First-principles data

We ran rVV10 on VFeS2Se2 (No. 187) (on the lattice of FeTaS2Se2) and found that its magnetic moment is 0.4 μB/atom.
When Ag3Co (No. 25) (+1.5% uniaxial strain along [100]) is calculated with PW91, the magnetic moment is 0.4 μB/atom.
When a two-dimensional structure of VSe2 (on the lattice of NbSe2) is calculated with GGA-PBE, the magnetic moment is 0.3 μB/atom.
When EuPdPtAs2 (P4/nmm) (+3% biaxial strain in the (001) plane) is calculated with GGA-PBE, the magnetic moment is 1.4 μB/atom.